First-principles data

Formula  Case  Theory  ρλ at constant λ [×10⁻¹⁶ Ω m²]
antiperovskite InNSc3  r2SCAN structure  r2SCAN  19.9